{"compound": "Al2BiAs", "space_group": "P-4m2", "method": "DFT-PBEsol", "remark": "doubtful: the gap is so narrow that the bands may be crossed or inverted", "theoretical smallest direct gap [eV]": 0.098}
{"compound": "Cu2 Se4 Sn1 Zn1", "space_group": "I-42m, No. 121", "method": "DFT (r2SCAN)", "lattice constant a [Å]": 5.690, "lattice constant c [Å]": 11.42, "density [g/cm³]": 5.631, "mean distance to the nearest neighbour [Å]": 2.439, "shortest distance from Se to its first shell of neighbours [Å]": 2.409, "longest distance from Se to its first shell of neighbours [Å]": 2.586, "experimental value": "a = 5.681, c = 11.34 Å (stannite, 300 K), density 5.67 g/cm³ (stannite, 298 K)"}
{"compound": "Cu1 In1 O1", "space_group": "Aem2, No. 39", "system": "-3% axial strain in the [100] direction", "method": "revPBE", "density of states within about 0.4 eV of the Fermi level [states/eV per atom]": 0.187, "energy relative to the unstrained cell [meV/atom]": 0.427, "uniaxial stress, positive in tension [GPa]": -0.250}
{"compound": "BaTe3", "space_group": "P-421m", "system": "-1.2% uniaxial strain along [100]", "method": "DFT-PBEsol", "remark": "without LO-TO splitting", "highest zone-center phonon frequency [cm⁻¹]": 145}